formula & system & method & remark & result \\
\hline
monoclinic HfO2 & (V_{O}–S_{O}) defect complex, charge -1, spin 1/2, on the O site with 3 Hf at a mean 2.08 Å and the O site with 3 Hf at a mean 2.08 Å, about C1 symmetry, nucleus: Hf with 7 O at 2.05 to 2.24 Å, 3.49 Å from the atom with the most spin & PBEsol on HSE06 geometries & hardly checked against measurements for such a metal; this charge is never the stable one; the orbital term is left out, and may be large; the isotropic part lacks core polarization & isotropic ¹⁷⁷Hf hyperfine coupling a 11.2 MHz; axial ¹⁷⁷Hf hyperfine coupling b (A∥ = a + 2b) -0.40 MHz \\
polar Pca2₁ phase of Hf0.5Zr0.5O2 doped with N on 3.12% of anion sites and compensated by vacancies on 1.56% of O sites & (111) film at 0% biaxial strain, one quasi-random Hf16Zr16O61N2 cell, uniform polarization reversal with oxygen crossing the cation planes, through Pbcm & PBEsol & not checked against measurements & switching barrier 166.3 meV per formula unit; energy of the reversed state relative to the start, with the dopants left in place 16.6 meV per formula unit; spontaneous polarization (half the charge switched along c) 66.9 μC/cm² \\